DFT results

crystal, space group, functional, intraband plasma frequency [eV], "vF,rms [×10⁵ m/s]", electrical resistivity times electron MFP [×10⁻¹⁶ Ω m²], minimum unscreened plasma frequency [eV], largest principal plasma frequency [eV], ρ0λ along the best axis [×10⁻¹⁶ Ω m²]
orthorhombic Ir₆ZrMg₅, Cmmm, r2SCAN, 6.57, 8.32, 9.86, 6.31, 6.86, 9.12
monoclinic Cu₃Pt₃Pd₂, C2/m, r2SCAN, 4.15, 3.26, 11.2, 3.71, 4.38, 10.4
hexagonal VRb₆P₄, P6₃mc, r2SCAN+rVV10, 0.49, 0.55, 130, 0.45, 0.57, 100
tetragonal AlAuTa, I4mm, r2SCAN, 4.34, 4.51, 13.0, 3.23, 4.80, 10.6
orthorhombic IrBaSb₂, Cmcm, r2SCAN+rVV10, 3.54, 5.98, 24.6, 2.72, 4.52, 16.4
MgPd14Pt, P4/mmm, r2SCAN, 5.00, 3.47, 8.66, 4.65, 5.16, 8.28
tetragonal CuZr₄Sc, P4/mmm, r2SCAN, 2.89, 2.68, 17.3, 1.69, 3.34, 13.0
Hf2Ni2Ir4B, I4/mmm, r2SCAN, 2.81, 3.23, 21.3, 2.11, 3.10, 18.2
tetragonal Ga₂IrRhCa, I4̄m2, r2SCAN, 2.90, 5.24, 31.8, 2.13, 3.21, 26.7
Pd5AuTe, P4/mmm, r2SCAN, 4.96, 6.09, 13.0, 4.57, 5.67, 9.89
hexagonal Ga₆Au₃La₂, P6̄2m, r2SCAN, 3.24, 4.11, 23.1, 2.87, 3.87, 14.5
tetragonal Pd₂BaO₄, I4₁/a, r2SCAN, 1.78, 1.96, 32.4, 1.73, 1.80, 32.1
Ag9GaAl2, P4/mmm, r2SCAN, 7.73, 11.5, 9.82, 7.64, 7.78, 9.77
Nb6NiC4, Cmcm, r2SCAN, 2.40, 2.36, 22.5, 1.87, 2.94, 15.9
orthorhombic Rh₆NiFe₅, Cmmm, r2SCAN, 4.89, 4.86, 16.0, 4.69, 5.00, 14.8
hexagonal GaFeV₄C₂, P6̄m2, r2SCAN, 2.68, 2.56, 20.5, 1.63, 3.07, 15.9